Calculated properties

Y2C, (11-20) slab, ≈7 Å thick, Y → Sc substitution at the outermost Y sites | MGGAC | density of states within about 0.2 eV of the Fermi energy 0.852 states/eV per atom
perovskite YScO3, (0 0 1) facet, 5.4 Å thick film | HSE12 | electron affinity (EA) 1.90 eV
trigonal SrZnO2 (P3121), (10-10) facet, 16.3 Å thick film | r2SCAN+D3(BJ) | electron affinity (EA) 1.90 eV
rhombohedral BaCaSbBr (R-3m), Sb(i)^0, pure-element reservoirs, 32-atom supercell | SevenNet-0 (machine-learned potential) | formation energy E_f -0.14 eV
monoclinic MnPtCo2Ni4B8 (Cm) | GGA-PBEsol | density of states within about 0.4 eV of the Fermi energy 0.419 states/eV per atom
monoclinic Sr3Au4Cu2 (C2/m) | r2SCAN+D3(BJ)-ATM+SOC | formation energy per atom -0.58 eV per atom
Ti5TaRu6 (Immm) | LDA (remark: doubtful: the average over energy may be far from the value at the Fermi level itself, and can even change the other way) | density of states within about 0.4 eV of the Fermi energy 0.514 states/eV per atom
SrPd2GeP (I4mm), Pt substituting for Pd, 1 in 10 | vdW-DF-cx (remark: doubtful: it includes the strain energy of another functional's geometry) | substitutional energy 0.02 eV
Sc4GeO8 (C2/m) | SevenNet-l3i5+D3(BJ) (machine-learned potential) | softest optical mode frequency at q = 0 (negative if unstable) 94.70 cm⁻¹
cubic BaSrTiRuO6 (F-43m) | SevenNet-0 (machine-learned potential) | bulk modulus B 153 GPa
orthorhombic ordered W0.25Mo0.75STe (Pmm2), Vac(Te)^0 (next to 2 Mo and 1 W), pure-element reservoirs, 24-atom supercell | LDA (remark: doubtful: it includes the strain energy of another functional's geometry) | formation energy E_f 3.01 eV
hexagonal Ca2MgRh3 (P63/mmc) | GGA-PBEsol (remark: without LO-TO splitting) | ω_max(Γ) 328 cm⁻¹
Cs4SSe (R-3m), neutral Cs vacancy (10-fold site), 24-atom cell, from the pure elements | r²SCAN | formation energy E_f 2.70 eV
monoclinic RaCuB2O5 (C2), Fe(Cu), site fraction 1/6 | HSE | calculated HOMO-LUMO gap 1.915 eV | total magnetic moment per cell 9 μB | maximum local spin moment 3.484 μB
SbAsTe3 (Pnma), I substituting for Te (next to 1 As and 2 Sb), 1 in 24 | HSE06+D3(BJ) | calculated width of the largest electronic gap close to EF 0.309 eV | calculated HOMO-LUMO gap 0.000 eV
tetragonal CaZnPtGe2 (I-4m2) | GGA-PBEsol | V/N 18.3 Å³/atom
MgCdS2 (Pmc21), (010) surface, 14.1 Å film | GGA-PBEsol | surface energy per unit area 0.43 J/m²
8H-SiC (P63mc) | optB88-vdW | calculated width of the largest electronic gap close to EF 1.929 eV | calculated HOMO-LUMO gap 1.929 eV; vs experimental value: band gap = 2.86 eV (8H, indirect, exciton gap)
fcc Fe, Al(Fe), site fraction 1/27 | r2SCAN+rVV10 | density of states within about 0.4 eV of the Fermi energy 0.809 states/eV per atom | spin polarization near the Fermi level -67.34 % | total magnetic moment per cell 72.51 μB | maximum local spin moment 2.918 μB
VTe4 (P4/nbm) | HSE06+D3(BJ) | density of states within about 0.2 eV of the Fermi energy 0.119 states/eV per atom | spin polarization near the Fermi level 25.71 % | maximum local spin moment 2.001 μB
cubic Rb2NaInF6 (Fm-3m), Li(i)^0, pure-element reservoirs, 30-atom supercell | r2SCAN+D3(BJ)-ATM (remark: doubtful: it includes the strain energy of another functional's geometry) | formation energy E_f 0.75 eV
cubic Cs2KNiF6 (Fm-3m), (1 1 0) facet, 12.5 Å thick film | GGA-PBEsol | maximum local spin moment 0.893 μB
monoclinic FeMn2S4 (Cm), Vac(Fe)^0, pure-element reservoirs, 28-atom supercell | GGA-PBEsol (remark: doubtful) | formation energy E_f 1.78 eV
double perovskite Ca3TeO6, Pb(Ca) (6-fold site), site fraction 1/12 | HISS | calculated width of the largest electronic gap close to EF 5.189 eV | calculated HOMO-LUMO gap 5.189 eV